Ni(111) coating on LiF(001) by r²SCAN+rVV10 (remark: this method failed a lab check: a work of adhesion's change between two substrates) → work of separation 0.400 J/m², work of adhesion (at most twice the metal's surface energy) 0.404 J/m², contact angle 147 degrees
ZnSe(110) with a MgO<sub>2</sub>H<sub>2</sub>(0001) overlayer by r²SCAN+rVV10 → work of separation 0.202 J/m², shortest distance across 2.66 Å, interface dipole -0.159 eV
AlP(110) with a PbO(100) overlayer by r²SCAN+rVV10 → work of separation 0.287 J/m², shortest distance across 3.44 Å, interface dipole -0.287 eV
AuZn(100) with a Ca(100) overlayer, fit 4 by r²SCAN+rVV10 → work of separation 2.76 J/m², shortest distance across 2.83 Å, contact potential -2.17 eV